First-principles data

Within rev-vdW-DF2, cyclo[C(CH2CH3)CH2CH2CH2CHCH](ads) on Ru(10-15) is found to have a shortest C–Ru bond length between adsorbate and surface of 2.13 Å and a longest C-C bond length in the adsorbate of 1.53 Å.